{"compound": "(0001) face of beta-Si₃N₄ carrying 6.0 NH₂ sites and 6.0 NH sites per nm²", "system": "band of the bend of NH bonded to two Si (mixed with the antisymmetric Si-N stretch of NH bonded to two Si; the higher in wavenumber of 2 such; 9 modes per cell), 1.5 nm² per periodic cell", "method": "r2SCAN+rVV10", "remark": "such values missed their lab check in r2SCAN+rVV10", "lowest harmonic frequency in the band [cm^-1]": 1208, "ω_harm (highest mode of the band) [cm^-1]": 1250, "harmonic vibrational frequency for an electric field normal to the surface [cm^-1]": 1250, "harmonic vibrational frequency (E ∥ surface) [cm^-1]": 1210}
{"compound": "Ca-doped monoclinic HfO₂ (P21/c) with Ca on 3.12% of cation sites and charge-compensating vacancies on 1.56% of O sites", "system": "εxx = εyy = -2% referred to the polar phase's (111) plane, this phase's own lowest-energy orientation, one SQS realization, Hf₃₁CaO₆₃", "method": "r2SCAN meta-GGA", "remark": "not checked against measurements; the monoclinic phase is strongly distorted", "energy referenced to the polar Pca21 film [meV per formula unit]": -0.2}
{"compound": "amorphous indium-gallium oxide (2:1 In:Ga)", "system": "O atom (bonded to 2 In and 2 Ga; 3.59 Å from the defect) at an O vacancy (charge +2; the missing O was bonded to 3 In and 1 Ga; nearest metals In at 2.1 Å, Ga at 2.1 Å, In at 2.4 Å, In at 2.7 Å and Ga at 3.1 Å)", "method": "HSE06 on r2SCAN geometries", "remark": "such values missed their lab check; a learned potential made the glass", "NQCC C_Q for ¹⁷O [MHz]": -2.88}
{"compound": "amorphous In-Ga-Zn oxide (In:Ga:Zn = 3:1:2)", "system": "O atom (bonded to 3 In and 1 Zn; 3.40 Å from the defect) at an O vacancy (charge +2; the missing O was bonded to 2 In and 1 Zn; nearest metals Zn at 2.0 Å, In at 2.3 Å, In at 2.6 Å, Ga at 3.2 Å and Zn at 3.3 Å)", "method": "r2SCAN meta-GGA", "remark": "not checked against measurements; a learned potential made the glass; without the cell's charged background, about 0.2 eV higher per unit of positive charge; with the core hole its sign may differ", "initial-state chemical shift of the O 1s binding energy from its mean in the defect-free film [eV]": 0.33, "O 1s BE shift (initial state only, same atom, defective minus pristine) [eV]": 0.08}
{"compound": "the reaction SiH4* → SiH3* + H* on Ni/Si-terminated NiSi(111)", "method": "harmonic transition-state theory on RPBE//rev-vdW-DF2", "remark": "the saddle is mainly another motion than the bond's breaking", "log10 of the reverse rate coefficient in s⁻¹ per surface site at 300 °C, for unit coverages of the reacting species": 0.0, "log10 of the reaction probability per incident gas molecule at 300 °C": -5.9}
{"compound": "InGaZnO₄ (amorphous)", "system": "Ga atom (bonded to 5 O; 3.92 Å from the defect) at an O vacancy holding one H (charge -1; as H on metal; the missing O was bonded to 2 Ga and 1 Zn; nearest metals Ga at 1.6 Å, Zn at 1.6 Å, Ga at 1.9 Å, Zn at 3.6 Å and Ga at 3.8 Å)", "method": "LAK on r2SCAN geometries", "remark": "such values missed their lab check; a learned potential made the glass; metals trap two of the electrons, and in HSE06 such forms are almost never as stable as charge +1; includes a lasting rearrangement of the glass", "⁷¹Ga C_Q [MHz]": -16.3}
{"compound": "2H-MoSe2", "space_group": "P63/mmc", "system": "P on Mo's site", "method": "r2SCAN+rVV10", "unpaired electron number in the q = 0 state": 1, "unpaired electron number in the q = -1 state": 0.0, "local magnetic moment on the P atom in charge state 0, within its PAW sphere [Bohr magnetons]": 0.01}
{"compound": "Si(100)-(2×1):H,OH with one of each on every dimer and all OH along the same edge of the row", "system": "surface O atom (bonded to H and Si; level with the surface's top heavy atom; one of 4 alike)", "method": "PBEsol ΔSCF on r2SCAN+rVV10 geometries", "O 1s core ionization energy (vacuum-level reference, calibrated using one measured peak) [eV]": 536.57}
{"compound": "Mo₅₄Si₃₆O₁₀ in the amorphous state", "system": "formed by rapid cooling of the melt", "method": "DFT (PBEsol)", "remark": "a learned potential made the glass", "closest O···O contact [Å]": 2.39, "minimum O–Si interatomic distance [Å]": 1.59, "minimum O–Mo interatomic distance [Å]": 1.93, "closest Si···Si contact [Å]": 2.33, "minimum Si–Mo interatomic distance [Å]": 2.36, "closest Mo···Mo contact [Å]": 2.42}
{"compound": "W_1 on Ru(0001)", "method": "RPBE", "remark": "the same calculation in r2SCAN+rVV10 missed its lab check on metal adatoms", "energy of adsorption from the free atom (negative for stable adsorption) [eV]": -6.315}
{"compound": "gas-phase dissociation Ni(CO)3(NCMe)⁺ → Ni(CO)2(NCMe)⁺ + CO", "system": "NCMe: acetonitrile", "method": "ωB97M-V//ωB97X-D3(BJ)", "remark": "not checked against measurements; far from the other functionals; the double hybrid and the other functionals disagree", "ΔE of dissociation at 0 K [eV]": 0.60}
{"compound": "Hf₀.₅Zr₀.₅O₂ (polar orthorhombic Pca2₁) doped with Cr on 18.8% of the cation sublattice and charge-balanced by vacancies on 4.69% of O sites", "system": "fully relaxed, single Hf₁₃Zr₁₃Cr₆O₆₁ SQS", "method": "HSE06 hybrid DFT", "remark": "not checked against measurements", "ε∞ (mean)": 4.54}
{"compound": "hafnium nitride", "space_group": "Fm3̄m", "system": "Zn on the Hf site (Zn_Hf), chemical potentials bounded by the elemental phases or spontaneous vacancy formation, competing compounds not considered", "method": "optB86b-vdW on r2SCAN geometries", "remark": "not checked against measurements", "E_sol(Zn), Hf-rich, μ_Zn = E_bulk(Zn) [eV]": 3.13, "E_sol(Zn), N-rich, μ_Zn = E_bulk(Zn) [eV]": 1.47}
{"compound": "Si-terminated C49-TiSi₂(021) (lattice parameters a < c < b) covered with atomic chlorine", "system": "slab cell with a surface area of 1.36 nm²", "method": "rev-vdW-DF2", "φ (coverage 0.7 nm⁻²) [eV]": 4.89, "Δq_Bader per adsorbate (mean, negative for electron gain) at 0.7 nm⁻² [e]": -0.72, "φ (coverage 3.7 nm⁻²) [eV]": 4.62, "Δq_Bader per adsorbate (mean, negative for electron gain) at 3.7 nm⁻² [e]": -0.71, "φ (coverage 5.2 nm⁻²) [eV]": 5.13, "Δq_Bader per adsorbate (mean, negative for electron gain) at 5.2 nm⁻² [e]": -0.71}
{"compound": "wurtzite aluminum nitride", "space_group": "P6₃mc", "system": "Al self-interstitial (Alᵢ), charge -1, atom: N with 4 Al at 1.82 to 1.87 Å, 3.4 Å from the defect", "method": "r2SCAN meta-GGA", "N Bader charge q (ground state) [e]": -2.43, "Δq_Bader(N) relative to the pristine bulk [e]": -0.03}
{"compound": "the gas-phase dissociative electron attachment e⁻ + CF3OCF=CF2 → CF3OCFCF + F⁻", "system": "parent molecule: perfluoro(methyl vinyl ether)", "method": "CCSD(T)//ωB97X-D3(BJ)", "remark": "not checked against measurements", "reaction threshold energy from thermochemistry at 0 K [eV]": 2.10}